Relaxed structures from a DFT study of W on Si's site at the C core of the basal 90° Shockley partial in SiC (P63mc)

They can include metastable forms and reference structures, such as a clean host or a free molecule. Learned potentials proposed many of the starting structures, and made any amorphous part.

The defect in the dipole's cell (C448Si447W, charge +1, net moment 1 μB), relaxed in r2SCAN:
896
Lattice="19.5527 -20.1928 -1.5565 17.7566 20.1928 1.5522 0 0 12.3107" pbc="T T T"
Si 8.833 -2.486 -0.067
C 17.585 -17.964 -0.01
Si 19.375 -17.342 -0.003
C 19.46 -15.449 -0.005
Si 15.941 -14.793 -0.008
Si 21.247 -14.825 -0.005
C 15.971 -12.902 -0.009
C 21.286 -12.923 -0.008
Si 14.206 -12.273 -0.011
Si 19.513 -12.287 -0.009
Si 24.854 -12.309 -0.014
C 14.203 -10.397 -0.013
C 19.52 -10.395 -0.011
C 24.866 -10.399 -0.011
Si 12.427 -9.787 -0.013
Si 17.741 -9.763 -0.012
Si 23.083 -9.755 -0.01
Si 28.433 -9.757 -0.013
C 12.405 -7.91 -0.019
C 17.717 -7.869 -0.014
C 23.074 -7.845 -0.01
C 28.441 -7.83 -0.007
Si 8.879 -7.361 -0.027
Si 14.164 -7.273 -0.017
Si 19.487 -7.239 -0.013
Si 24.856 -7.197 -0.008
Si 30.233 -7.202 -0.015
C 8.877 -5.504 -0.045
C 14.114 -5.39 -0.021
C 19.43 -5.349 -0.014
C 24.827 -5.286 -0.005
C 30.259 -5.286 -0.019
Si 10.622 -4.854 -0.03
Si 5.4 -4.836 -0.006
Si 15.862 -4.74 -0.018
Si 21.197 -4.706 -0.013
Si 32.08 -4.687 -0.009
Si 26.616 -4.617 0.031
C 10.589 -2.977 -0.036
C 5.488 -2.949 0.004
C 15.747 -2.846 -0.018
C 21.079 -2.811 -0.017
C 32.164 -2.782 -0.013
Si 3.791 -2.249 0.022
Si 13.956 -2.239 -0.024
Si 19.259 -2.196 -0.015
Si 24.639 -2.116 0.009
Si 30.375 -2.106 -0.027
C 13.717 -0.351 -0.024
C 19.05 -0.311 -0.014
C 36.019 -0.303 -0.001
C 26.562 -2.684 0.091
C 4.09 -0.355 0.075
Si 5.991 0.211 0.134
Si 27.171 0.536 0.369
Si 9.301 0.237 1.411
Si 25.079 0.532 1.4
C 20.239 -17.982 1.539
C 22.126 -15.47 1.536
C 16.81 -15.431 1.531
Si 23.923 -14.854 1.531
Si 18.587 -14.808 1.532
C 13.327 -12.881 1.529
C 18.625 -12.911 1.53
C 23.957 -12.942 1.527
Si 16.857 -12.279 1.528
Si 22.18 -12.296 1.53
C 11.548 -10.41 1.526
C 16.858 -10.395 1.526
C 22.191 -10.395 1.529
C 27.54 -10.407 1.526
Si 9.772 -9.812 1.526
Si 15.082 -9.772 1.525
Si 20.407 -9.761 1.528
Si 25.759 -9.753 1.528
C 9.761 -7.946 1.517
C 15.057 -7.886 1.52
C 20.388 -7.861 1.527
C 25.76 -7.832 1.53
Si 11.52 -7.316 1.52
Si 16.819 -7.252 1.523
Si 22.165 -7.225 1.528
Si 27.547 -7.186 1.536
C 6.236 -5.486 1.533
C 11.49 -5.442 1.515
C 16.762 -5.365 1.521
C 22.114 -5.331 1.527
C 27.555 -5.267 1.547
Si 8.003 -4.932 1.499
Si 13.227 -4.774 1.518
Si 18.519 -4.723 1.523
Si 23.889 -4.676 1.531
Si 29.383 -4.654 1.534
C 8.019 -3.103 1.459
C 13.134 -2.879 1.519
C 18.398 -2.83 1.521
C 23.772 -2.782 1.532
C 29.454 -2.758 1.535
Si 11.359 -2.29 1.511
Si 16.594 -2.212 1.522
Si 21.934 -2.175 1.526
Si 33.118 -2.172 1.53
C 11.09 -0.397 1.525
C 16.365 -0.326 1.53
C 21.69 -0.293 1.523
C 33.365 -0.279 1.503
Si 14.537 0.291 1.54
Si 19.892 0.328 1.528
Si 35.166 0.337 1.528
Si 29.928 0.395 1.526
C 8.965 2.113 1.48
C 14.382 2.184 1.533
C 19.726 2.22 1.532
C 24.913 2.384 1.549
Si 10.759 2.776 1.52
Si 16.159 2.825 1.533
Si 21.472 2.863 1.534
Si 31.861 2.895 1.547
C 5.258 4.689 1.544
C 10.693 4.67 1.53
C 16.071 4.715 1.536
C 21.398 4.747 1.542
C 31.924 4.781 1.545
Si 7.059 5.314 1.525
Si 12.479 5.327 1.534
Si 17.843 5.356 1.538
Si 23.149 5.399 1.55
Si 28.428 5.457 1.549
C 7.081 7.231 1.532
C 12.447 7.234 1.538
C 17.8 7.25 1.542
C 23.119 7.278 1.548
C 28.427 7.322 1.544
Si 10.659 7.863 1.539
Si 16.017 7.874 1.542
Si 21.342 7.881 1.544
Si 26.652 7.911 1.55
C 10.659 9.777 1.543
C 16.007 9.767 1.545
C 21.326 9.758 1.544
C 26.643 9.773 1.541
Si 14.231 10.408 1.545
Si 19.556 10.392 1.545
Si 24.866 10.374 1.544
C 24.862 12.243 1.542
C 14.251 12.312 1.549
C 19.567 12.282 1.548
Si 16.039 12.931 1.549
Si 21.341 12.888 1.548
C 2.887 -2.876 1.552
Si 6.343 -2.387 1.569
Si 27.66 -2.092 1.607
C 1.357 -0.319 1.554
Si 3.166 0.297 1.573
C 3.366 2.188 1.558
C 30.086 2.289 1.56
Si 5.191 2.786 1.557
Si 26.665 2.989 1.601
C 26.668 4.845 1.574
C 16.094 14.825 1.553
C 21.382 14.77 1.552
Si 17.889 15.448 1.555
C 18.006 17.345 1.562
Si 16.257 17.995 1.557
C 28.157 -0.239 1.737
C 6.736 -0.55 1.815
C 8.231 -0.561 2.616
C 8.874 -5.504 3.044
Si 10.606 -4.835 3.048
C 10.556 -2.935 3.048
Si 8.784 -2.384 2.96
Si 24.68 -2.12 3.041
C 24.409 -0.238 2.997
C 30.823 -0.248 3.016
Si 22.554 0.358 3.041
Si 7.93 2.738 3.018
C 7.955 4.65 3.045
C 17.581 -17.964 3.071
Si 19.372 -17.342 3.076
C 19.458 -15.449 3.073
Si 15.952 -14.78 3.07
Si 21.245 -14.824 3.074
C 15.978 -12.895 3.069
C 21.285 -12.922 3.07
Si 14.209 -12.275 3.069
Si 19.512 -12.287 3.069
Si 24.855 -12.31 3.065
C 14.205 -10.4 3.065
C 19.519 -10.395 3.067
C 24.866 -10.4 3.067
Si 12.43 -9.792 3.062
Si 17.74 -9.765 3.066
Si 23.083 -9.756 3.067
Si 28.433 -9.757 3.067
C 12.411 -7.919 3.054
C 17.715 -7.871 3.063
C 23.074 -7.845 3.067
C 28.441 -7.829 3.076
Si 8.88 -7.361 3.059
Si 14.167 -7.278 3.057
Si 19.485 -7.24 3.064
Si 24.856 -7.199 3.068
Si 30.233 -7.202 3.077
C 14.121 -5.398 3.052
C 19.428 -5.35 3.063
C 24.829 -5.289 3.067
C 30.261 -5.287 3.086
Si 5.393 -4.838 3.082
Si 15.865 -4.742 3.059
Si 21.194 -4.708 3.064
Si 32.087 -4.694 3.077
Si 26.62 -4.62 3.075
C 5.472 -2.958 3.105
C 15.754 -2.848 3.059
C 21.072 -2.816 3.063
C 32.183 -2.8 3.082
C 26.57 -2.688 3.077
Si 3.769 -2.256 3.099
Si 13.963 -2.244 3.062
Si 19.255 -2.198 3.061
Si 30.413 -2.11 3.072
C 3.964 -0.356 3.127
C 13.674 -0.361 3.103
C 19.037 -0.314 3.056
C 36.007 -0.302 3.079
Si 11.805 0.229 3.141
Si 0.509 0.32 3.098
Si 17.237 0.313 3.06
Si 32.567 0.362 3.055
C 6.07 2.125 3.089
C 11.662 2.127 3.075
C 17.071 2.206 3.066
C 22.356 2.245 3.075
C 32.715 2.256 3.079
C 27.53 2.376 3.148
Si 2.493 2.827 3.101
Si 13.459 2.791 3.075
Si 18.829 2.843 3.069
Si 24.074 2.927 3.098
Si 34.49 2.872 3.081
Si 29.28 2.999 3.094
C 13.38 4.686 3.073
C 18.743 4.729 3.075
C 24.033 4.798 3.099
C 29.303 4.851 3.084
Si 9.762 5.29 3.068
Si 15.163 5.34 3.076
Si 20.504 5.371 3.079
Si 25.785 5.441 3.107
Si 31.073 5.437 3.084
C 9.761 7.213 3.075
C 15.124 7.242 3.079
C 20.464 7.259 3.082
C 25.771 7.308 3.092
Si 7.98 7.868 3.075
Si 13.337 7.867 3.08
Si 18.685 7.877 3.081
Si 23.994 7.897 3.087
Si 29.311 7.918 3.083
C 13.333 9.771 3.083
C 18.671 9.763 3.083
C 23.981 9.763 3.083
Si 11.554 10.425 3.083
Si 16.899 10.4 3.084
Si 22.207 10.379 3.084
C 11.568 12.346 3.086
C 16.916 12.298 3.087
C 22.207 12.257 3.086
Si 23.978 12.844 3.083
Si 18.696 12.915 3.088
Si 13.366 12.955 3.086
C 18.749 14.805 3.093
C 13.411 14.854 3.088
Si 20.533 15.42 3.094
Si 15.22 15.469 3.091
C 15.329 17.367 3.093
Si 18.91 17.977 3.102
Si 5.748 0.233 3.18
Si 27.878 0.564 3.443
Si 8.293 0.207 4.363
C 8.039 -3.028 4.534
Si 29.972 0.541 4.474
C 8.789 2.077 4.532
C 20.237 -17.98 4.617
C 22.125 -15.467 4.614
C 16.808 -15.433 4.61
Si 23.922 -14.851 4.609
Si 18.587 -14.809 4.612
C 13.325 -12.888 4.608
C 18.625 -12.912 4.609
C 23.957 -12.941 4.605
Si 16.857 -12.279 4.608
Si 22.179 -12.295 4.608
C 11.551 -10.411 4.603
C 16.859 -10.395 4.606
C 22.191 -10.395 4.606
C 27.539 -10.409 4.604
Si 9.774 -9.818 4.603
Si 15.083 -9.772 4.603
Si 20.408 -9.76 4.606
Si 25.76 -9.753 4.606
C 9.765 -7.956 4.593
C 15.057 -7.886 4.599
C 20.39 -7.859 4.604
C 25.759 -7.83 4.608
Si 11.524 -7.326 4.589
Si 16.819 -7.253 4.601
Si 22.167 -7.223 4.605
Si 27.542 -7.176 4.614
C 6.248 -5.478 4.61
C 11.5 -5.458 4.577
C 16.764 -5.367 4.598
C 22.121 -5.325 4.604
C 27.533 -5.243 4.626
Si 8.009 -4.889 4.575
Si 13.241 -4.796 4.594
Si 18.52 -4.725 4.601
Si 23.9 -4.669 4.604
Si 29.337 -4.602 4.61
C 2.88 -2.871 4.637
C 13.171 -2.913 4.595
C 18.403 -2.832 4.6
C 23.805 -2.767 4.595
C 29.337 -2.629 4.607
Si 11.405 -2.365 4.611
Si 6.357 -2.315 4.635
Si 16.604 -2.215 4.598
Si 21.946 -2.174 4.595
Si 33.128 -2.172 4.613
C 16.399 -0.328 4.598
C 21.691 -0.294 4.57
C 33.366 -0.281 4.61
Si 14.593 0.292 4.604
Si 19.892 0.327 4.586
Si 35.164 0.338 4.622
Si 25.119 0.385 4.596
C 3.371 2.184 4.648
C 14.401 2.185 4.602
C 19.723 2.219 4.605
C 24.96 2.283 4.63
C 30.145 2.391 4.623
Si 10.685 2.691 4.594
Si 5.199 2.781 4.646
Si 16.168 2.828 4.606
Si 21.466 2.863 4.61
Si 31.895 2.937 4.62
C 10.657 4.623 4.608
C 5.26 4.685 4.628
C 16.076 4.716 4.612
C 21.396 4.748 4.618
C 26.665 4.831 4.649
C 31.944 4.81 4.621
Si 7.063 5.302 4.604
Si 12.457 5.303 4.61
Si 17.846 5.357 4.615
Si 23.143 5.412 4.626
Si 28.428 5.446 4.632
C 7.082 7.224 4.612
C 12.438 7.22 4.615
C 17.801 7.251 4.619
C 23.115 7.286 4.625
C 28.428 7.314 4.624
Si 10.656 7.862 4.614
Si 16.018 7.874 4.618
Si 21.34 7.884 4.622
Si 26.652 7.909 4.628
C 10.658 9.777 4.62
C 16.007 9.767 4.621
C 21.325 9.76 4.623
C 26.643 9.77 4.619
Si 14.231 10.409 4.621
Si 19.555 10.392 4.623
Si 24.867 10.373 4.622
C 24.863 12.242 4.62
C 14.25 12.314 4.625
C 19.565 12.282 4.627
Si 16.038 12.932 4.626
Si 21.339 12.887 4.627
C 16.093 14.826 4.63
C 21.377 14.769 4.632
Si 17.888 15.45 4.632
C 18.003 17.349 4.639
Si 16.252 17.995 4.635
Si 27.378 -2.064 4.673
C 6.557 -0.414 4.732
C 1.357 -0.319 4.651
Si 3.17 0.294 4.682
Si 26.671 2.971 4.675
C 11.007 -0.533 4.796
C 26.894 -0.233 4.797
C 9.479 -0.565 5.517
Si 8.966 -2.399 5.987
C 17.584 -17.964 6.148
Si 15.942 -14.794 6.148
C 15.972 -12.903 6.146
C 21.286 -12.922 6.148
Si 14.207 -12.274 6.145
Si 19.513 -12.287 6.147
Si 24.855 -12.311 6.143
C 14.205 -10.399 6.142
C 19.52 -10.395 6.145
C 24.866 -10.401 6.145
Si 12.429 -9.792 6.141
Si 17.741 -9.763 6.143
Si 23.083 -9.756 6.145
Si 28.433 -9.757 6.142
C 12.409 -7.917 6.135
C 17.716 -7.87 6.141
C 23.074 -7.845 6.145
C 28.441 -7.83 6.148
Si 8.881 -7.368 6.127
Si 14.168 -7.281 6.139
Si 19.486 -7.24 6.142
Si 24.856 -7.197 6.147
Si 30.233 -7.202 6.14
C 8.886 -5.517 6.103
C 14.124 -5.402 6.137
C 19.43 -5.349 6.141
C 30.259 -5.286 6.136
Si 10.639 -4.894 6.133
Si 5.396 -4.83 6.145
Si 15.87 -4.746 6.139
Si 21.197 -4.706 6.141
Si 32.08 -4.687 6.147
C 10.647 -3.06 6.134
C 15.768 -2.854 6.14
C 21.081 -2.811 6.137
C 32.164 -2.782 6.142
Si 13.987 -2.251 6.137
Si 19.262 -2.198 6.138
Si 30.375 -2.106 6.128
C 13.79 -0.36 6.146
C 19.058 -0.312 6.136
C 24.232 -0.263 6.099
C 30.645 -0.215 6.081
Si 17.251 0.313 6.139
Si 22.488 0.349 6.122
Si 32.5 0.372 6.128
C 11.697 2.127 6.122
C 17.075 2.206 6.144
C 22.347 2.244 6.146
Si 7.951 2.726 6.11
Si 13.477 2.804 6.133
Si 18.832 2.842 6.147
C 7.963 4.644 6.14
C 13.388 4.694 6.146
Si 9.764 5.292 6.143
Si 15.168 5.345 6.149
Si 19.374 -17.342 6.155
C 19.459 -15.449 6.152
Si 21.246 -14.824 6.153
C 24.826 -5.286 6.15
Si 26.616 -4.617 6.186
C 5.474 -2.944 6.154
C 26.562 -2.684 6.246
Si 3.776 -2.247 6.181
Si 24.639 -2.117 6.164
C 4.041 -0.353 6.245
C 36.016 -0.303 6.158
Si 12 0.233 6.17
Si 0.503 0.322 6.18
C 6.101 2.133 6.205
C 32.703 2.258 6.158
C 27.517 2.352 6.227
Si 2.489 2.832 6.181
Si 24.068 2.931 6.152
Si 29.271 2.946 6.177
Si 34.485 2.868 6.163
C 18.745 4.729 6.153
C 24.03 4.799 6.158
C 29.296 4.819 6.17
Si 20.505 5.37 6.157
Si 25.785 5.438 6.181
Si 31.066 5.425 6.162
C 9.762 7.215 6.152
C 15.127 7.244 6.155
C 20.464 7.258 6.16
C 25.77 7.306 6.168
Si 7.98 7.866 6.153
Si 13.339 7.867 6.152
Si 18.686 7.877 6.158
Si 23.994 7.896 6.164
Si 29.313 7.918 6.16
C 13.335 9.77 6.158
C 18.671 9.763 6.161
C 23.981 9.762 6.161
Si 11.557 10.42 6.159
Si 16.899 10.401 6.161
Si 22.209 10.381 6.162
C 11.574 12.335 6.164
C 16.915 12.298 6.165
C 22.211 12.261 6.164
Si 23.985 12.85 6.16
Si 18.695 12.915 6.166
Si 13.368 12.952 6.166
C 18.747 14.806 6.171
C 13.416 14.85 6.17
Si 20.529 15.422 6.174
Si 15.223 15.468 6.17
C 15.336 17.366 6.175
Si 18.905 17.977 6.186
Si 5.902 0.235 6.301
Si 27.171 0.536 6.525
Si 9.432 0.199 7.328
C 8.058 -3.046 7.53
Si 8.021 -4.901 7.621
Si 25.078 0.532 7.555
C 8.989 2.09 7.585
C 20.24 -17.98 7.698
C 22.126 -15.468 7.695
C 16.809 -15.431 7.686
Si 23.924 -14.854 7.689
Si 18.586 -14.807 7.688
C 13.328 -12.881 7.685
C 18.624 -12.911 7.686
C 23.957 -12.943 7.685
Si 16.857 -12.279 7.684
Si 22.179 -12.296 7.686
C 11.55 -10.41 7.683
C 16.859 -10.395 7.682
C 22.191 -10.396 7.684
C 27.541 -10.408 7.681
Si 9.772 -9.815 7.682
Si 15.083 -9.773 7.682
Si 20.407 -9.761 7.684
Si 25.76 -9.753 7.683
C 9.763 -7.95 7.671
C 15.058 -7.887 7.679
C 20.388 -7.861 7.682
C 25.761 -7.832 7.685
Si 11.527 -7.33 7.679
Si 16.82 -7.254 7.68
Si 22.165 -7.225 7.683
Si 27.547 -7.185 7.691
C 6.25 -5.471 7.679
C 11.505 -5.468 7.678
C 16.766 -5.368 7.679
C 22.114 -5.331 7.683
C 27.555 -5.267 7.702
Si 13.238 -4.785 7.675
Si 18.522 -4.725 7.68
Si 23.889 -4.676 7.686
Si 29.383 -4.654 7.689
C 2.884 -2.876 7.712
C 13.164 -2.892 7.677
C 18.408 -2.832 7.679
C 23.772 -2.782 7.687
C 29.454 -2.758 7.69
Si 6.356 -2.385 7.689
Si 11.398 -2.312 7.657
Si 16.61 -2.215 7.68
Si 21.935 -2.176 7.682
Si 33.117 -2.172 7.687
C 11.182 -0.415 7.689
C 1.353 -0.319 7.722
C 16.41 -0.328 7.684
C 21.69 -0.294 7.678
C 33.364 -0.279 7.66
Si 3.161 0.299 7.746
Si 14.609 0.296 7.688
Si 19.893 0.328 7.683
Si 35.165 0.337 7.687
Si 29.928 0.395 7.681
C 3.364 2.19 7.723
C 14.401 2.189 7.677
C 19.726 2.22 7.687
C 30.086 2.289 7.715
C 24.913 2.384 7.704
Si 5.189 2.792 7.719
Si 10.776 2.777 7.653
Si 16.17 2.83 7.682
Si 21.472 2.863 7.689
Si 31.861 2.895 7.702
C 5.257 4.691 7.706
C 10.697 4.671 7.679
C 16.077 4.719 7.688
C 21.398 4.747 7.697
C 26.667 4.845 7.729
C 31.924 4.781 7.701
Si 7.062 5.304 7.678
Si 12.482 5.33 7.686
Si 17.847 5.359 7.692
Si 23.149 5.399 7.705
Si 28.429 5.456 7.704
C 7.083 7.224 7.692
C 12.448 7.236 7.693
C 17.802 7.252 7.696
C 23.119 7.278 7.703
C 28.428 7.321 7.699
Si 10.659 7.863 7.691
Si 16.019 7.876 7.695
Si 21.343 7.882 7.7
Si 26.652 7.909 7.705
C 10.659 9.777 7.698
C 16.008 9.768 7.699
C 21.327 9.76 7.7
C 26.643 9.77 7.697
Si 14.231 10.408 7.698
Si 19.556 10.392 7.7
Si 24.866 10.372 7.699
C 24.863 12.24 7.696
C 14.25 12.312 7.703
C 19.567 12.283 7.704
Si 16.038 12.931 7.705
Si 21.341 12.889 7.703
C 16.093 14.825 7.709
C 21.38 14.772 7.708
Si 17.887 15.448 7.712
C 18.002 17.345 7.722
Si 16.254 17.995 7.715
Si 27.66 -2.092 7.763
Si 26.665 2.989 7.757
C 6.756 -0.551 7.902
C 28.157 -0.239 7.892
C 8.246 -0.555 8.567
Si 8.803 -2.416 9.079
Si 7.955 2.705 9.13
C 17.58 -17.963 9.227
Si 19.371 -17.34 9.232
C 19.456 -15.448 9.229
Si 15.951 -14.78 9.226
Si 21.244 -14.823 9.229
C 15.978 -12.895 9.224
C 21.284 -12.921 9.225
Si 14.209 -12.275 9.225
Si 19.511 -12.287 9.225
Si 24.857 -12.313 9.219
C 14.205 -10.4 9.222
C 19.519 -10.395 9.223
C 24.868 -10.401 9.222
Si 12.43 -9.793 9.222
Si 17.74 -9.764 9.222
Si 23.084 -9.757 9.223
Si 28.433 -9.756 9.222
C 12.412 -7.92 9.218
C 17.716 -7.871 9.22
C 23.075 -7.846 9.222
C 28.441 -7.829 9.231
Si 8.879 -7.355 9.205
Si 14.168 -7.277 9.217
Si 19.486 -7.241 9.221
Si 24.857 -7.199 9.223
Si 30.234 -7.202 9.232
C 8.874 -5.493 9.181
C 14.122 -5.395 9.215
C 19.429 -5.351 9.22
C 24.829 -5.289 9.223
C 30.261 -5.287 9.241
Si 5.399 -4.84 9.227
Si 10.614 -4.843 9.195
Si 15.868 -4.742 9.217
Si 21.195 -4.708 9.221
Si 32.086 -4.694 9.233
Si 26.619 -4.62 9.231
C 5.489 -2.963 9.236
C 10.564 -2.954 9.178
C 15.762 -2.849 9.219
C 21.075 -2.816 9.22
C 32.183 -2.8 9.238
C 26.57 -2.688 9.233
Si 3.786 -2.255 9.248
Si 13.978 -2.238 9.217
Si 19.259 -2.199 9.22
Si 24.68 -2.12 9.197
Si 30.412 -2.11 9.227
C 13.759 -0.349 9.23
C 19.044 -0.314 9.217
C 36.007 -0.301 9.238
C 24.408 -0.239 9.153
C 30.822 -0.248 9.172
Si 11.937 0.257 9.215
Si 17.249 0.314 9.223
Si 22.553 0.358 9.198
Si 32.566 0.362 9.211
C 6.102 2.119 9.242
C 11.707 2.156 9.205
C 17.073 2.208 9.223
C 22.355 2.244 9.231
C 32.714 2.256 9.235
Si 13.491 2.811 9.217
Si 18.83 2.844 9.225
Si 34.488 2.872 9.237
Si 29.28 2.999 9.249
C 7.975 4.627 9.201
C 13.396 4.702 9.225
C 18.745 4.731 9.231
C 29.303 4.851 9.239
Si 9.774 5.295 9.214
Si 15.174 5.35 9.229
Si 20.505 5.372 9.235
Si 31.073 5.437 9.239
C 9.763 7.215 9.229
C 15.129 7.248 9.234
C 20.464 7.26 9.238
C 25.771 7.307 9.248
Si 7.982 7.867 9.23
Si 13.342 7.873 9.232
Si 18.686 7.878 9.236
Si 23.994 7.897 9.242
Si 29.312 7.917 9.239
C 13.334 9.775 9.237
C 18.671 9.764 9.238
C 23.982 9.763 9.238
Si 11.555 10.426 9.237
Si 16.899 10.401 9.238
Si 22.209 10.382 9.239
C 11.568 12.347 9.242
C 16.916 12.298 9.242
C 22.212 12.262 9.24
Si 18.696 12.915 9.244
Si 23.985 12.852 9.234
Si 13.366 12.955 9.241
C 18.749 14.805 9.249
C 13.41 14.854 9.244
Si 20.532 15.42 9.25
Si 15.22 15.469 9.247
C 4.016 -0.355 9.283
Si 5.839 0.225 9.319
Si 0.509 0.321 9.26
C 27.529 2.376 9.303
Si 2.494 2.829 9.262
Si 24.073 2.926 9.254
C 24.032 4.798 9.255
Si 25.785 5.441 9.263
C 15.328 17.367 9.251
Si 18.908 17.977 9.262
Si 27.877 0.564 9.599
W 8.893 0.184 10.464
Si 29.972 0.541 10.63
C 9.761 -7.946 10.746
Si 11.521 -7.317 10.748
C 11.491 -5.443 10.738
Si 8.01 -4.902 10.719
Si 13.229 -4.777 10.747
C 8.044 -3.04 10.675
C 13.135 -2.885 10.744
Si 11.357 -2.304 10.725
C 11.037 -0.432 10.707
C 21.691 -0.294 10.729
Si 19.891 0.328 10.747
C 8.899 2.146 10.723
Si 10.793 2.767 10.743
C 20.24 -17.979 10.769
C 22.126 -15.467 10.766
C 16.807 -15.433 10.765
Si 23.924 -14.853 10.761
Si 18.586 -14.808 10.768
C 13.324 -12.887 10.763
C 18.624 -12.912 10.765
C 23.957 -12.942 10.758
Si 16.857 -12.279 10.764
Si 22.179 -12.296 10.762
C 11.549 -10.409 10.76
C 16.858 -10.394 10.762
C 22.191 -10.396 10.762
C 27.539 -10.409 10.758
Si 9.772 -9.812 10.757
Si 15.082 -9.77 10.76
Si 20.408 -9.76 10.761
Si 25.76 -9.752 10.761
C 15.057 -7.884 10.757
C 20.39 -7.859 10.76
C 25.759 -7.83 10.764
Si 16.82 -7.252 10.758
Si 22.167 -7.222 10.761
Si 27.543 -7.176 10.769
C 6.247 -5.479 10.762
C 16.763 -5.366 10.757
C 22.121 -5.325 10.76
C 27.533 -5.243 10.781
Si 18.52 -4.724 10.758
Si 23.9 -4.669 10.76
Si 29.337 -4.602 10.766
C 2.894 -2.871 10.788
C 18.402 -2.831 10.759
C 23.806 -2.767 10.751
C 29.336 -2.629 10.762
Si 6.36 -2.34 10.774
Si 16.602 -2.212 10.759
Si 21.946 -2.173 10.752
Si 33.128 -2.172 10.768
Si 27.378 -2.064 10.828
C 6.673 -0.471 10.841
C 1.377 -0.319 10.804
C 16.399 -0.326 10.763
C 33.364 -0.281 10.766
Si 3.203 0.293 10.832
Si 14.595 0.298 10.764
Si 35.163 0.339 10.778
Si 25.119 0.385 10.752
C 3.386 2.184 10.801
C 14.404 2.192 10.761
C 19.721 2.22 10.763
C 24.96 2.283 10.785
C 30.144 2.391 10.778
Si 5.219 2.772 10.799
Si 16.171 2.831 10.763
Si 21.465 2.863 10.767
Si 31.894 2.938 10.776
Si 26.671 2.971 10.83
C 5.269 4.678 10.783
C 10.685 4.66 10.759
C 16.079 4.72 10.768
C 21.395 4.748 10.773
C 26.665 4.831 10.805
C 31.943 4.81 10.777
Si 7.071 5.292 10.757
Si 12.483 5.326 10.764
Si 17.848 5.359 10.771
Si 23.143 5.412 10.781
Si 28.428 5.446 10.788
C 7.087 7.218 10.766
C 12.446 7.233 10.77
C 17.803 7.253 10.774
C 23.115 7.286 10.781
C 28.428 7.315 10.78
Si 10.659 7.865 10.769
Si 16.02 7.877 10.774
Si 21.34 7.885 10.777
Si 26.652 7.909 10.784
C 10.659 9.778 10.775
C 16.008 9.769 10.777
C 21.325 9.762 10.778
C 26.643 9.771 10.775
Si 14.232 10.411 10.777
Si 19.555 10.393 10.778
Si 24.867 10.374 10.776
C 24.863 12.245 10.773
C 14.25 12.315 10.78
C 19.567 12.282 10.781
Si 16.039 12.932 10.782
Si 21.341 12.887 10.781
C 16.093 14.826 10.785
C 21.382 14.768 10.785
Si 17.888 15.45 10.789
C 18.004 17.348 10.798
Si 16.253 17.995 10.792
C 26.894 -0.233 10.952
C 8.803 -0.628 12.165
C 30.645 -0.215 12.236
C 24.232 -0.262 12.255
Si 0.508 0.322 12.328
Si 11.896 0.253 12.277
Si 17.237 0.314 12.304
Si 22.489 0.349 12.278
Si 32.499 0.373 12.283
C 11.694 2.151 12.285
C 17.07 2.207 12.305
C 22.347 2.244 12.302
C 32.702 2.258 12.314
Si 7.963 2.737 12.314
Si 2.493 2.831 12.331
Si 13.482 2.807 12.297
Si 18.829 2.842 12.305
Si 24.068 2.931 12.307
Si 29.271 2.946 12.332
Si 34.484 2.869 12.318
C 7.973 4.647 12.298
C 13.391 4.699 12.304
C 18.744 4.729 12.31
C 24.03 4.8 12.313
C 29.296 4.82 12.325
Si 9.773 5.3 12.303
Si 15.171 5.347 12.307
Si 20.504 5.37 12.313
Si 25.785 5.439 12.337
Si 31.065 5.426 12.317
C 9.764 7.218 12.307
C 15.128 7.246 12.311
C 20.464 7.258 12.316
C 25.77 7.306 12.324
Si 7.981 7.868 12.307
Si 13.342 7.871 12.311
Si 18.686 7.877 12.315
Si 23.994 7.897 12.32
Si 29.311 7.919 12.316
C 13.336 9.772 12.314
C 18.671 9.763 12.317
C 23.982 9.764 12.316
Si 11.557 10.421 12.315
Si 16.899 10.401 12.317
Si 22.208 10.381 12.317
C 11.574 12.335 12.32
C 16.916 12.299 12.32
C 22.211 12.26 12.319
Si 23.984 12.849 12.315
Si 18.696 12.916 12.321
Si 13.368 12.952 12.321
C 18.751 14.806 12.326
C 13.416 14.85 12.326
Si 20.535 15.422 12.327
Si 15.223 15.468 12.326
C 15.335 17.365 12.33
Si 18.915 17.978 12.339
C 6.133 2.119 12.352
C 27.517 2.352 12.382
